With r2SCAN, we obtain for the Y_Hf-V_O complex in ferroelectric orthorhombic HfO2 a metastable (-/2-) thermodynamic transition level above the valence band edge of 4.71 eV and a metastable (2-/3-) thermodynamic transition level above the valence band edge of 4.58 eV.